Simulation summary

- GaNbO5Sr in No. 15, conduction electrons: r2SCAN with spin–orbit coupling peak thermoelectric power factor per relaxation time at room temperature for a thermopower magnitude of 100 μV/K or more 11 ×10¹⁰ W/(m K² s)